{"formula": "Co3Pt2", "sg": "R-3m, no. 166", "xc": "PBEsol", "single-crystal elastic constant C13 [GPa]": 143.6, "single-crystal elastic constant C33 [GPa]": 434.1, "single-crystal elastic constant C44 [GPa]": 100.9, "largest local spin magnetic moment μ_spin [μB]": 1.884, "νH": 0.290, "longitudinal acoustic velocity (polycrystalline average) [km s⁻¹]": 5.284}
{"formula": "PtNi3Fe2", "sg": "P4/mmm, no. 123", "xc": "PBEsol", "single-crystal elastic constant C13 [GPa]": 181.3, "single-crystal elastic constant C33 [GPa]": 299.3, "single-crystal elastic constant C44 [GPa]": 127.9, "largest local spin magnetic moment μ_spin [μB]": 2.700, "νH": 0.311, "longitudinal acoustic velocity (polycrystalline average) [km s⁻¹]": 5.562}
{"formula": "ordered Ga0.2Al0.8As0.8Sb0.2", "sg": "I-4m2, no. 119", "xc": "PBEsol", "single-crystal elastic constant C13 [GPa]": 50.17, "single-crystal elastic constant C33 [GPa]": 100.4, "single-crystal elastic constant C44 [GPa]": 46.99, "νH": 0.267, "calculated Vickers hardness (empirical relation) [GPa]": 5.590, "longitudinal acoustic velocity (polycrystalline average) [km s⁻¹]": 5.310}
{"formula": "RhBa2", "sg": "P-3m1, no. 164", "xc": "HSE06", "single-crystal elastic constant C13 [GPa]": 3.75, "single-crystal elastic constant C33 [GPa]": 12.55, "single-crystal elastic constant C44 [GPa]": 1.15, "νH": 0.336, "longitudinal acoustic velocity (polycrystalline average) [km s⁻¹]": 1.882, "polycrystalline transverse sound velocity [km s⁻¹]": 0.935}
{"formula": "AlPS4", "sg": "I-4, no. 82", "xc": "LDA", "single-crystal elastic constant C13 [GPa]": 33.17, "single-crystal elastic constant C33 [GPa]": 51.89, "single-crystal elastic constant C44 [GPa]": 35.81, "νH": 0.254, "longitudinal acoustic velocity (polycrystalline average) [km s⁻¹]": 4.849, "polycrystalline transverse sound velocity [km s⁻¹]": 2.787}
{"formula": "BiTeF", "sg": "P3m1, no. 156", "xc": "PBEsol+D3(BJ)", "remark": "doubtful: it relaxed to a cell whose proportions differ from the given one's by over 8%", "single-crystal elastic constant C13 [GPa]": 40.72, "single-crystal elastic constant C33 [GPa]": 45.43, "single-crystal elastic constant C44 [GPa]": 26.16, "νH": 0.318}
{"formula": "B2CS", "sg": "I-42d, no. 122", "xc": "PBEsol", "single-crystal elastic constant C13 [GPa]": 107.8, "single-crystal elastic constant C33 [GPa]": 477.8, "single-crystal elastic constant C44 [GPa]": 250.2, "νH": 0.130, "longitudinal acoustic velocity (polycrystalline average) [km s⁻¹]": 12.80, "polycrystalline transverse sound velocity [km s⁻¹]": 8.353}
{"formula": "MgLa2Y", "sg": "P4mm", "xc": "SOGGA", "single-crystal elastic constant C13 [GPa]": 28.91, "single-crystal elastic constant C33 [GPa]": 42.24, "single-crystal elastic constant C44 [GPa]": 36.36, "νH": 0.231, "longitudinal acoustic velocity (polycrystalline average) [km s⁻¹]": 3.426, "polycrystalline transverse sound velocity [km s⁻¹]": 2.026}
{"formula": "InCdRh2", "sg": "P4/mmm, no. 123", "xc": "HSE06", "single-crystal elastic constant C13 [GPa]": 127.0, "single-crystal elastic constant C33 [GPa]": 215.3, "single-crystal elastic constant C44 [GPa]": 96.22, "νH": 0.303, "longitudinal acoustic velocity (polycrystalline average) [km s⁻¹]": 4.806, "polycrystalline transverse sound velocity [km s⁻¹]": 2.554}
{"formula": "Cd2BeSe3", "sg": "P3m1, no. 156", "xc": "PBEsol", "single-crystal elastic constant C13 [GPa]": 41.27, "single-crystal elastic constant C33 [GPa]": 117.0, "single-crystal elastic constant C44 [GPa]": 16.72, "νH": 0.350, "longitudinal acoustic velocity (polycrystalline average) [km s⁻¹]": 3.877, "polycrystalline transverse sound velocity [km s⁻¹]": 1.863}
{"formula": "Cd3Be2Se5", "sg": "R3m, no. 160", "xc": "PBEsol", "single-crystal elastic constant C13 [GPa]": 41.62, "single-crystal elastic constant C33 [GPa]": 126.2, "single-crystal elastic constant C44 [GPa]": 16.42, "νH": 0.344, "longitudinal acoustic velocity (polycrystalline average) [km s⁻¹]": 3.970, "polycrystalline transverse sound velocity [km s⁻¹]": 1.934}
{"formula": "TeAsI", "sg": "P3m1, no. 156", "xc": "rVV10", "single-crystal elastic constant C13 [GPa]": 16.29, "single-crystal elastic constant C33 [GPa]": 35.74, "single-crystal elastic constant C44 [GPa]": 13.64, "νH": 0.264}